HISS run on IrNi₃B₂ [C2/m], (110) facet, 10.1 Å film finished: calculated band gap = 0.00 eV
HSE12s run on Y₅GaAl₄ [P4/mmm] finished: calculated band gap = 0.00 eV